First-principles data

Crystal; Functional; Remark; Density ρ [g/cm³]; ⟨CN⟩; Average nearest-neighbor bond length [angstrom]; Formation energy per atom [eV/atom]
amorphous Cu66Si34; DFT-r2SCAN; a learned potential made the glass; 6.719; 11.1; 2.536; 0.0734